Simulation summary

crystal  system  functional  remark  result
otherwise hydrogen-saturated 2×1 silicon (001) surface  band of the antisymmetric Ge-Si stretch of Si bonded to two Cl and two Ge (one mode per cell) at the reacting site after the step SiCl2(g) → SiCl2* (at the two atoms of one dimer (bare Ge and bare Ge)), simulation cell of 2.4 nm²  rev-vdW-DF2  the product may have lower forms  harm. freq. 337 cm^-1
(101) surface of α-cristobalite SiO2 with 4.9 Q³ silanols/nm²  band of the bend of CH bonded to two C and Hf (the 2nd highest in wavenumber of 6 such; one mode per cell) at the reacting site after the step O-Hf(C5H5)(NMe2)2* → O-HfH(C5H5)(NMe2)* + MeN=CH2 (earlier: HfCp(NMe2)3 binds at O-H and loses NMe2 as HNMe2), simulation cell of 1.6 nm²  r2SCAN+rVV10  such values missed their lab check in r2SCAN+rVV10; the product may have lower forms  harm. freq. 1274 cm^-1; harmonic vibrational frequency upon H-to-D isotopic substitution 1000 cm^-1